{"compound": "Th2RuC2", "space_group": "I4/mmm", "method": "r2SCAN", "magnetic moment per atom [Bohr magnetons per atom]": 0.00}
{"compound": "tetragonal Li2MgSnSe4", "space_group": "No. 121", "method": "r²SCAN+rVV10", "magnetic moment per atom [Bohr magnetons per atom]": 0.00}
{"compound": "orthorhombic Li2MnBr4", "space_group": "No. 65", "method": "r²SCAN+U+rVV10", "magnetic moment per atom [Bohr magnetons per atom]": 0.00}
{"compound": "Li3AgCr2O8", "space_group": "P-4", "method": "r2SCAN", "magnetic moment per atom [Bohr magnetons per atom]": 0.00}
{"compound": "hexagonal KBaBi", "space_group": "No. 189", "method": "r²SCAN+rVV10", "magnetic moment per atom [Bohr magnetons per atom]": 0.00}
{"compound": "hexagonal Zr3Ta2Al3B", "space_group": "No. 193", "method": "r2SCAN", "magnetic moment per atom [Bohr magnetons per atom]": 0.00}
{"compound": "LiSc2O3", "space_group": "I41/amd", "method": "PBEsol", "magnetic moment per atom [Bohr magnetons per atom]": 0.00}
{"compound": "Pd4Cu3Zn", "space_group": "Im-3m", "method": "PBEsol", "magnetic moment per atom [Bohr magnetons per atom]": 0.00}
{"compound": "tetragonal AgBSe2", "space_group": "No. 122", "method": "r²SCAN+rVV10", "magnetic moment per atom [Bohr magnetons per atom]": 0.00}
{"compound": "1T-Nb2CS2", "space_group": "No. 164", "method": "r²SCAN+rVV10", "magnetic moment per atom [Bohr magnetons per atom]": 0.00}
{"compound": "trigonal Cs3Tl(TeO3)2", "space_group": "No. 156", "method": "HSE06", "magnetic moment per atom [Bohr magnetons per atom]": 0.00}
{"compound": "tetragonal Cs2SrH2F2", "space_group": "No. 139", "method": "r²SCAN+rVV10", "magnetic moment per atom [Bohr magnetons per atom]": 0.00}
{"compound": "La2Os2I", "space_group": "P63/mmc", "method": "r²SCAN+rVV10", "magnetic moment per atom [Bohr magnetons per atom]": 0.04}
{"compound": "Rb2NiF6", "space_group": "Fm-3m", "method": "r²SCAN+rVV10", "magnetic moment per atom [Bohr magnetons per atom]": 0.00}
{"compound": "orthorhombic MgS3", "space_group": "No. 43", "method": "r2SCAN", "magnetic moment per atom [Bohr magnetons per atom]": 0.00}
{"compound": "hexagonal Ba3Sr2Zn2Ga3Pb", "space_group": "No. 187", "method": "r2SCAN", "magnetic moment per atom [Bohr magnetons per atom]": 0.00}
{"compound": "CsZnGa6", "space_group": "R-3m", "method": "r2SCAN", "magnetic moment per atom [Bohr magnetons per atom]": 0.00}
{"compound": "monoclinic LiAgF4", "space_group": "No. 15", "method": "HSE06", "magnetic moment per atom [Bohr magnetons per atom]": 0.00}
{"compound": "tetragonal Sr2Pd2Pt2P3", "space_group": "No. 119", "method": "r2SCAN", "magnetic moment per atom [Bohr magnetons per atom]": 0.00}
{"compound": "orthorhombic TbScS3", "space_group": "No. 62", "method": "r2SCAN", "remark": "4f moments left out", "magnetic moment per atom [Bohr magnetons per atom]": 0.00}
{"compound": "tetragonal PrSbTe", "space_group": "No. 129", "method": "r²SCAN+rVV10", "remark": "4f moments left out", "magnetic moment per atom [Bohr magnetons per atom]": 0.00}
{"compound": "gamma′-V2O5", "space_group": "No. 62", "method": "r2SCAN", "magnetic moment per atom [Bohr magnetons per atom]": 0.00}
{"compound": "orthorhombic Zr3As2", "space_group": "No. 62", "method": "r2SCAN", "magnetic moment per atom [Bohr magnetons per atom]": 0.00}
{"compound": "tetragonal Sr2MnZnSb2F2", "space_group": "No. 115", "method": "r2SCAN", "magnetic moment per atom [Bohr magnetons per atom]": 0.00}